First-principles data

HSE predicts that an O atom (bonded to 3 Al at 1.77 to 1.85 Å; 2.0 Å from the defect's centre; 1.6 Å into the amorphous Al2O3 from the interface) at an O vacancy with added 2 H (charge +2; 3.0 Å into the amorphous Al2O3 from the interface) in a stack of amorphous Al2O3 on amorphous SiO2 (remark: one small model of the interface) has an O IAO charge (ground state) of -0.90 e.

HSE gives an O atom (bonded to 2 Si at 1.62 to 1.68 Å with an angle of 118°; 3.1 Å from the defect's centre; 4.0 Å into the amorphous SiO2 from the interface at the Si face (0001) of 4H-SiC) at interstitial H (charge +1; 1.4 Å into the amorphous SiO2 from the interface at the Si face (0001) of 4H-SiC) in a stack of 4H-SiC with a nitrided SiO2 dielectric on its polar faces (remark: one small model of the interface) an O IAO charge (ground state) of -0.89 e.

HSE predicts that an added O atom (bonded to 1 H at 0.96 Å and 1 Si at 1.68 Å with an angle of 109°; 0.9 Å into the Si from the interface) at a Si dangling bond (backed by three Si, a centre of the Pb family) with added OH (charge 0; 0.7 Å into the Si from the interface) in a stack of Si4O5N2 on Si(001) (remark: one small model of the interface) has an O IAO charge (ground state) of -0.84 e.

HSE06 on HSE06+D3(BJ) geometries predicts that an O atom (bonded to 3 Hf at 2.02 to 2.13 Å; 1.8 Å from the defect's centre; 3.3 Å into the amorphous HfO2 from the interface) at an O vacancy (charge +2; 4.2 Å into the amorphous HfO2 from the interface) in a stack of amorphous HfO2 on monolayer MoS2 (remark: one small model of the interface) has an O IAO charge (ground state) of -0.76 e.